Calculated properties

Within r2SCAN, a Zn atom (bonded to 5 O; 2.36 Å from the defect) at an O vacancy holding one H (charge +1; as H on metal; the missing O was bonded to 1 In, 1 Ga and 1 Zn; nearest metals In at 1.7 Å, Ga at 2.1 Å, Zn at 2.2 Å, Zn at 2.8 Å and Ga at 3.0 Å) in amorphous InGaZnO4 (cooled at 3 K/ps) (remark: not checked against measurements; a learned potential made the glass; without the cell's charged background, about 0.2 eV higher per unit of positive charge; with the core hole its sign may differ) is found to have an initial-state Zn 1s core-level binding energy shift relative to the Zn average in the defect-free film of 0.22 eV and a ΔEB(Zn 1s, initial state) with respect to the same site in the defect-free cell of 0.04 eV.
A Zn atom (bonded to 4 O; 3.88 Å from the defect) at an O vacancy (charge +2; the missing O was bonded to 3 In and 1 Ga; nearest metals In at 2.3 Å, In at 2.3 Å, Ga at 2.5 Å, In at 2.6 Å and In at 3.4 Å) in a-InGaZnO (In:Ga:Zn = 5:1:3) was studied in r2SCAN (remark: not checked against measurements; a learned potential made the glass; without the cell's charged background, about 0.2 eV higher per unit of positive charge; with the core hole its sign may differ), where its initial-state Zn 1s core-level binding energy shift relative to the Zn average in the defect-free film equals -0.08 eV and its ΔEB(Zn 1s, initial state) with respect to the same site in the defect-free cell equals -0.10 eV.